Calculated properties

| compound | case | method | remark | result |
|---|---|---|---|---|
| reaction of Si(OSiH$_{3}$)(OH)$_{2}$–OSiH$_{3}$ (model compound for SiO$_{2}$) with HF and the H$_{3}$O⁺ ion that cleaves the Si–O linkage in water | 3 further explicit waters, etchant at 1 mol/L, its parts already together, associative path | LC-ωPBE-D3(BJ)/SMD//B3LYP-D4 | this method missed its lab check; the change with temperature is unreliable | log10 of the Eyring rate per bond in s⁻¹ (80 °C, 1 mol/L of preassociated etchant) 0.3 |
| β-Si$_{3}$N$_{4}$ (0001) with surface densities of 6.0 nm⁻² for NH$_{2}$ and 6.0 nm⁻² for NH | Ti atom (bonded to 4 O, and to N of the surface) of intact adsorbed Ti(OiPr)4, coverage 0.67 per nm² | r2SCAN ΔSCF on r2SCAN+rVV10 geometries | not checked against measurements; less sure for a transition metal in a compound | initial-state part of the Ti 2p3/2 shift (relative to Ti bonded to 4 O in gaseous Ti(OiPr)4) -0.14 eV |
| low-density amorphous InGaZnO$_{4}$ (5.53 g/cm³) | In atom (bonded to 5 O at 2.09 to 2.29 Å), defect-free, quenched sample 1 | HSE06 on r2SCAN geometries | such values missed their lab check, which had only other elements; a learned potential made the glass; the sign means little, as η is near 1 | quadrupole coupling C_Q of ¹¹⁵In -276 MHz |
| bare Mo(110) | reaction CHO2* → CHO* + O* at a full inhibitor layer of HCOOH (bound by HCOOH → CHO2* + ½ H2; 7.2 per nm²), 1.54 nm² cell | RPBE//r2SCAN+rVV10 | r2SCAN+rVV10 missed its lab check on layers' densities and losses | activation barrier 1.81 eV |
| the gas-phase reaction GeCl2(thf) → GeCl2 + THF | thf: tetrahydrofuran | PBE0-D3(BJ) | - | Ge-O distance to the leaving ligand in the reactant 2.157 Å; total Wiberg-Mayer bond order to the leaving ligand 0.37; relaxed force constant of the bond that breaks 58 N/m; Bader charge on the leaving ligand in the reactant 0.07 e; electronic dissociation energy to unrelaxed fragments 90 kJ/mol |
| amorphous HfO$_{2}$ layer between (001)-oriented TiN electrodes with an additional 5.2 oxygen atoms per square nanometre | O atom (bonded to 1 H at 0.97 Å, 1 Ti at 2.20 Å and 2 Hf at 2.33 to 2.35 Å; bonded to the added H; 2.1 Å into the amorphous HfO2 from the electrode's outer plane) at H on O's site (2.6 Å into the amorphous HfO2 from the electrode's outer plane) in a stack | PBEsol ΔSCF on r2SCAN geometries | atoms' shifts narrowly missed their lab check; one small model of the interface; the stack has a lower, rebuilt form; atoms move off their sites; the oxide's binding energies are probably too high | core-level O 1s binding energy (from the Fermi level, calibrated to one measured line) 531.83 eV |
| Si-Cl cleavage by OH⁻(aq) in SiCl$_{2}$(OH)-Cl | 3 further explicit waters, etchant at 1 mol/L, associative path | r2SCAN-D4/SMD//B3LYP-D4 | this method missed its lab check; the change with temperature is unreliable | log10 of the Eyring rate per bond in s⁻¹ (80 °C, 1 mol/L of etchant) 2.4 |
| Ni-terminated δ-Ni$_{2}$Si(100) with Pt substituted for one Si atom 3.1 Å below the surface | axes b < a < c | BEEF-vdW on rescaled rev-vdW-DF2 geometries | the same calculation in rev-vdW-DF2 missed its lab check on pure metals; the clean slab may be magnetic; a whole plane shifted sideways, so it may depend on the slab's size | substitution energy (Pt taken from solid Pt, Si returned to solid Si) 1.95 eV |